Simulation summary

At the DFT (PBEsol) level, Ta₈Au (I4/mmm) shows an elastic constant C33 of 283.8 GPa, an elastic constant C44 of 89.76 GPa, a Poisson's ratio (Hill average) of 0.341, a longitudinal speed of sound in a polycrystal of 4.254 km/s, a transverse speed of sound in a polycrystal of 2.089 km/s and an elastic Debye temperature of 268.8 K. At the DFT (PBEsol) level, Zr₂Ag₃ (P4/nmm) shows an elastic constant C33 of 187.4 GPa, an elastic constant C44 of 68.31 GPa and a Poisson's ratio (Hill average) of 0.350. At the DFT (PBEsol) level, Hf2ScN (P63/mmc) shows an elastic constant C33 of 240.2 GPa, an elastic constant C44 of 57.36 GPa, a Poisson's ratio (Hill average) of 0.248, a longitudinal speed of sound in a polycrystal of 4.771 km/s, a transverse speed of sound in a polycrystal of 2.761 km/s and an elastic Debye temperature of 353.3 K. According to rVV10, Ti₂MoS₅Se (P3m1) has an elastic constant C33 of 51.85 GPa, an elastic constant C44 of 15.68 GPa and a Poisson's ratio (Hill average) of 0.229. At the DFT (PBEsol) level, Ni2GaGe (P63/mmc) shows an elastic constant C33 of 234.1 GPa, an elastic constant C44 of 15.83 GPa, a Poisson's ratio (Hill average) of 0.389, a longitudinal speed of sound in a polycrystal of 4.926 km/s, a transverse speed of sound in a polycrystal of 2.100 km/s and an elastic Debye temperature of 302.4 K. According to DFT (PBEsol), Ta₂V₃Cr (R3̄m) has an elastic constant C33 of 336.1 GPa, an elastic constant C44 of 84.91 GPa, a Poisson's ratio (Hill average) of 0.337, a longitudinal speed of sound in a polycrystal of 5.548 km/s, a transverse speed of sound in a polycrystal of 2.753 km/s and an elastic Debye temperature of 378.8 K. According to DFT (PBEsol), HfTi₅C₃ (P31m) has an elastic constant C33 of 251.4 GPa, an elastic constant C44 of 22.66 GPa and a Poisson's ratio (Hill average) of 0.309. According to DFT (PBEsol), TaNb2VN4 (P3m1) has an elastic constant C33 of 836.1 GPa, an elastic constant C44 of 237.5 GPa, a Poisson's ratio (Hill average) of 0.220, a longitudinal speed of sound in a polycrystal of 8.226 km/s, a transverse speed of sound in a polycrystal of 4.926 km/s and an elastic Debye temperature of 750.1 K. At the CAM-B3LYP level, CsRb₂AsF₆ (R3) shows an elastic constant C33 of 23.56 GPa, an elastic constant C44 of 9.11 GPa, a Poisson's ratio (Hill average) of 0.372, a longitudinal speed of sound in a polycrystal of 2.703 km/s, a transverse speed of sound in a polycrystal of 1.220 km/s and an elastic Debye temperature of 148.0 K. At the SG4 level, CuGa3P2Te2 (P-4m2) shows an elastic constant C33 of 102.8 GPa, an elastic constant C44 of 42.27 GPa, a Poisson's ratio (Hill average) of 0.289, a longitudinal speed of sound in a polycrystal of 4.675 km/s, a transverse speed of sound in a polycrystal of 2.548 km/s and an elastic Debye temperature of 297.0 K. At the rev-vdW-DF2 level, PtZrSe₃Te (P3m1) shows an elastic constant C33 of 31.25 GPa, an elastic constant C44 of 18.08 GPa and a Poisson's ratio (Hill average) of 0.225. At the DFT (PBEsol) level, ScMo₅ (P4/mmm) shows an elastic constant C33 of 301.4 GPa, an elastic constant C44 of 79.86 GPa, a Drude plasma energy (mean over directions) of 5.517 eV, a Drude plasma energy (in the basal plane) of 6.199 eV, a Drude plasma energy (along c) of 3.803 eV and a resistivity times mean free path, ρλ (mean over directions) of 8.883 10⁻¹⁶ Ω m².